Computed values

r²SCAN molecular dynamics gives the recoil ejection of Hf from the surface of rearranged form of bare monoclinic HfO2(001), then modified (O replaced by S: 8.5 per nm²) (kick along the outward normal to the Hf atom, which has 2 Hf-O and 4 Hf-S bonds to the surface and lies 1.38 Å below the highest atom, 1.06 nm² cell at 0 K, one trajectory after a recoil of 14.1 eV, the departing fragment being the kicked atoms with any ligands that hung on them, less any that have broken away) (remark: may be off, as the trajectory didn't conserve energy well) a F_restore on the departing fragment, t = 14.71 fs of 6.12 eV/Å, a F_restore on the departing fragment, t = 27.79 fs of 4.31 eV/Å, a F_restore on the departing fragment, t = 45.26 fs of 2.01 eV/Å, a F_restore on the departing fragment, t = 63.25 fs of 2.21 eV/Å, a F_restore on the departing fragment, t = 81.25 fs of 2.46 eV/Å and a F_restore on the departing fragment, t = 102.25 fs of 0.63 eV/Å.